Simulation summary

WC predicts that Al3CoNi2 in Cmmm, orthorhombic (at the lattice parameters of Ru2CoAl3) has an electronic DOS in a window of about ±0.2 eV centered on the Fermi energy of 0.586 states/eV per atom, a spin polarization near the Fermi level of -10.58 % and a maximum spin magnetic moment on a single atom of 0.510 μB.
r²SCAN+D3(BJ) predicts that POCl3 in Pmn21, orthorhombic (under 1.5 GPa pressure) has a mean atomic volume of 24 Å³/atom.
r²SCAN+D3(BJ) predicts that SnH3Cl in Cmc21 has a directional harmonic mean hole mass ⟨1/mh*⟩⁻¹ of 1.591 m_e.
rev-vdW-DF2 gives SnTiHfS6 in P3m1, trigonal a ΔHf of -1.2 eV/atom.
HSE06 hybrid DFT gives VHf2S2Se4 in P3m1, trigonal (at the lattice parameters of Hf2TaS2Se4) an electronic DOS in a window of about ±0.2 eV centered on the Fermi energy of 0.044 states/eV per atom, a spin polarization near the Fermi level of 69.35 % and a maximum spin magnetic moment on a single atom of 1.389 μB.
DFT-LDA predicts that Zn2Cd2MgO5 in I-4m2, tetragonal has an effective mass of electrons of 0.11 m_e.
MACE-MPA-0 (machine-learned potential) gives BiAl3Te2 in I4/mmm, tetragonal a B0 of 44 GPa.
r2SCAN meta-GGA gives WNb3 in Immm, orthorhombic an electronic DOS in a window of about ±0.2 eV centered on the Fermi energy of 1.018 states/eV per atom and an average electron speed at the Fermi level of 4.982 10⁵ m/s.
rev-vdW-DF2 predicts that C5N4 in R3c, rhombohedral ((11-20) plane strained biaxially by +2%) (remark: doubtful) has an effective mass of electrons of 2.34 m_e.
MEAM (force field) gives FeMn5 in Cm, monoclinic ((100) plane strained biaxially by +0.8%) a strain energy of 0.703 meV atom⁻¹ and a mean in-plane normal stress in the tension-positive convention of 1.164 GPa.
optPBE-vdW gives HfZr2Hg3 in I4/mmm a calculated energy gap of 0.0 eV.
WC gives MgLa2ZrO6 in R-3 a directional harmonic mean hole mass ⟨1/mh*⟩⁻¹ of 1.115 m_e.
HSE06 hybrid DFT predicts that Al2Ni4NbSc in P-6m2, hexagonal has an electronic DOS in a window of about ±0.2 eV centered on the Fermi energy of 0.600 states/eV per atom, a G_VRH of 53.53 GPa, a polycrystalline Young's modulus (Hill) of 143.9 GPa, an elastic tensor component C11 of 247.3 GPa, an elastic tensor component C12 of 120.9 GPa and an elastic tensor component C13 of 105.5 GPa.
WC gives Rb2Se5 in C2/m, monoclinic (at the lattice parameters of K2Se5) a calculated minimum vertical band gap of 0.545 eV.
PET-OMat-S (machine-learned potential) gives NiK4O4 in C2/m, monoclinic a mean atomic volume of 19 Å³/atom.
GW (G₀W₀@PBE) predicts that CsCl-type AlIr (remark: doubtful) has an average electron speed at the Fermi level of 4.154 10⁵ m/s.
DFT (PBEsol) predicts that Cd3Be3SeTe5 in P3m1, trigonal has a directional harmonic mean hole mass ⟨1/mh*⟩⁻¹ of 0.319 m_e, a G_VRH of 21.37 GPa, a polycrystalline Young's modulus (Hill) of 56.05 GPa, an elastic tensor component C11 of 74.39 GPa and an elastic tensor component C12 of 32.85 GPa.
r2SCAN meta-GGA gives HgPb2S2Te in Cm, monoclinic a calculated energy gap of 0.7 eV.
PET-OMat-S (machine-learned potential) predicts that InCo2Ta in P4/mmm, tetragonal has an elastic tensor component C44 of 59.68 GPa, a ν (Hill average) of 0.340, a polycrystalline longitudinal sound velocity of 4.328 km s⁻¹, a polycrystalline transverse sound velocity of 2.133 km s⁻¹ and a ΘD (elastic) of 288.9 K.
HSE06 hybrid DFT predicts that PdNiPt2Zr4 in Pm, monoclinic ((001) plane strained biaxially by +0.8%) has a mean atomic volume of 18 Å³/atom.
HSE06 hybrid DFT gives CuAg2PS4 in Ama2, orthorhombic a density ρ of 4.497 g/cc, a mean nearest-neighbour distance of 2.210 Å, a unit cell dimension a of 7.926 Å, a lattice parameter b of 8.032 Å and a cell parameter along the c axis of 10.17 Å.
r2SCAN meta-GGA predicts that Cu8Ga in I4/mmm has a density ρ of 9.044 g/cc, a mean nearest-neighbour distance of 2.532 Å, a unit cell dimension a of 7.655 Å, a cell parameter along the c axis of 3.622 Å and an average nearest-neighbor distance at the 12-coordinate Ga site of 2.568 Å.
DFT (PBEsol) gives NiPtFeMn in Pmmm, orthorhombic ((001) plane strained biaxially by -0.75%) an electronic DOS in a window of about ±0.4 eV centered on the Fermi energy of 0.914 states/eV per atom, a maximum spin magnetic moment on a single atom of 3.066 μB, a strain energy of 1.166 meV atom⁻¹ and a mean in-plane normal stress in the tension-positive convention of -2.082 GPa.
r²SCAN+D3(BJ) predicts that C6H8Br4Hg2N2 in P-1, triclinic has a directional harmonic mean hole mass ⟨1/mh*⟩⁻¹ of 1.214 m_e, a G_VRH of 5.02 GPa, a polycrystalline Young's modulus (Hill) of 13.16 GPa and a ν (Hill average) of 0.310.